DFT results

formula & symmetry & system & method & remark & result \\
\hline
orthorhombic MoTiTa$_{2}$Si$_{4}$ & Pmm2 & +0.5% strain applied along the [010] axis & HISS & - & density of states within about 0.2 eV of the Fermi level 0.301 states/eV per atom; energy relative to the unstrained cell 0.553 meV/atom; uniaxial stress, positive in tension 1.383 GPa \\
anti-La2O3-type Mg$_{3}$N$_{2}$ & - & - & BLYP & - & mean electron effective mass 0.18 m_e \\
tetragonal AlIr$_{3}$ & I4/mcm & +2% isotropic strain within the (001) plane & DFT (r2SCAN) & - & lattice constant a 5.351 Å; lattice constant c 8.019 Å; density 17.46 g/cm³; mean distance to the nearest neighbour 2.543 Å; shortest distance from Ir to its first shell of neighbours 2.499 Å; longest distance from Ir to its first shell of neighbours 3.045 Å \\
tetragonal GaMg$_{2}$O$_{4}$ & I4/mmm & - & MACE-MPA-0 (machine-learned potential) & - & formation energy -1.9 eV/atom \\
tetragonal Co$_{2}$FeHf$_{3}$ & P4/mmm & - & DFT-PBEsol & - & lattice constant a 3.102 Å; lattice constant c 9.321 Å; density 13.13 g/cm³; mean distance to the nearest neighbour 2.681 Å \\
WAs & I41md & - & PET-OMat-S (machine-learned potential) & - & volume 17 Å³/atom \\
triclinic C$_{8}$H$_{6}$N$_{2}$O$_{2}$Te$_{4}$ & P-1 & - & r2SCAN+D3(BJ) & - & volume 15 Å³/atom \\
Cu5Zn4Ga & P4/mmm & on the lattice of Cu5Zn4Sn & hybrid DFT (HSE06) & - & density of states within about 0.2 eV of the Fermi level 0.212 states/eV per atom \\
monoclinic LiBGeS$_{4}$ & C2 & - & MS1 & - & mean electron effective mass 0.64 m_e \\
InScAl2N4 & P3m1 & on the lattice of InGaAl2N4 & GW (G₀W₀@HSE06) & - & calculated band gap 3.2 eV \\
Li2HgGeS2Se2 & Fmm2 & +2% biaxial strain in the (001) plane & hybrid DFT (HSE06) & - & calculated smallest direct gap 2.010 eV; hole mass (harmonic mean over directions) 0.617 m_e; energy relative to the unstrained cell 3.431 meV/atom; mean in-plane stress, positive in tension 1.170 GPa \\
cubic Ni$_{6}$Sc$_{2}$B & Fm-3m & +2.4% strain applied along the [110] axis & hybrid DFT (HSE06) & - & calculated band gap 0.0 eV \\
cubic SnCrSrBaO$_{6}$ & F-43m & - & HSE03 & - & net magnetic moment 0.2 μB/atom \\
tetragonal CuSrSF & P4/nmm & -1.2% strain applied along the [001] axis & DFT-PBEsol & doubtful & hole mass (harmonic mean over directions) 0.856 m_e \\
monoclinic Ba$_{2}$SiO$_{4}$ & P2$_{1}$/m & biaxially strained by -3.6% in the (100) plane, cell otherwise fixed & DFT (r2SCAN) & - & mean electron effective mass 1.25 m_e \\
orthorhombic CoAg$_{2}$GeSe$_{4}$ & Pmn2$_{1}$ & parallel spins & DFT-PBEsol & - & density of states within about 0.4 eV of the Fermi level 0.501 states/eV per atom; spin polarisation near the Fermi level -43.50 %; largest spin moment on one atom 1.864 μB \\